DFT results

Within PBEsol+DMFT, CuP₄Pd₃Sr₂ in P-4m2, tetragonal (+1.5% biaxial strain in the (001) plane) is found to have a calculated bandgap energy of 0.00 eV.
cubic HOY in F-43m, cubic was studied in PBEsol, where its density equals 4.898 g/cc, its mean distance to the closest neighbouring atom equals 2.268 Å, its unit-cell edge length a equals 5.237 Å and its average distance from the Y site to its 8 nearest neighbors equals 2.268 Å.